Simulation summary

At the r²SCAN level, the recoil ejection of B from the surface of unsupported ML h-BN (primary knock-on atom B in the topmost position, 3 B–N bonds to the slab, directed along the normal toward vacuum, 4.06 nm² cell, 0 K) shows a mean length of its B-N bonds to the surface before the kick of 1.44 Å, a Bader charge on the kicked B atom before the kick of 2.22 e and a mean Bader charge on the bonded N neighbors before the kick of -2.22 e.